First-principles data

compound & space group & case & theory & result & measured \\
\hline
tetragonal barium titanate & - & - & DFT (PBE) & unit-cell edge length a 3.986 angstrom; ρ_calc 5.825 g/cm3; mean distance to the closest neighbouring atom 2.088 angstrom; average distance d_avg from Ba to the 12 nearest atoms 2.869 angstrom & a = 3.992, c = 4.032 Å (tetragonal perovskite), density 6.02 g/cm³ (perovskite) \\
RbKNb2O6 & P4mm & (1,1) superlattice & MACE-MPA-0 (machine-learned potential) & elastic tensor component C44 27.68 GPa & - \\